calcite CaCO3 (R-3c, No. 167)
functional: r2SCAN+rVV10
elastic shear modulus: 34 GPa
Young's modulus of elasticity: 89 GPa
expt.: shear modulus 32 GPa (calcite, isotropic polycrystal average), Young's modulus 88.3 GPa (polycrystal, compacted powder, extrapolated to zero porosity, four-point beam bending)

Cd3ZnSe4 (I-42m)
functional: r2SCAN+rVV10
calculated bandgap energy: 1.2 eV

orthorhombic Sr2C6(CO3)Cl2 (Amm2, No. 38)
functional: HSE06
calculated bandgap energy: 0.1 eV

monoclinic NaAg(CN)2 (C2/c, No. 15)
functional: HSE06
net spin moment: 0.0 μ_B/atom

NdCuOTe (P4/nmm)
functional: r²SCAN
remark: 4f moments left out
net spin moment: 0.0 μ_B/atom

trigonal Pt2RhTe4 (P-3m1, No. 164)
functional: r2SCAN+rVV10
net spin moment: 0.0 μ_B/atom

monoclinic LiAgF3 (Cc, No. 9)
functional: r2SCAN+rVV10
volume per atom: 12 Å³/atom

tetragonal Au4TlIn4 (I422, No. 97)
functional: r²SCAN
ρ: 10.31 g cm⁻³
cohesive energy Ec: 2.96 eV/atom
DOS(EF): 0.38 per eV per atom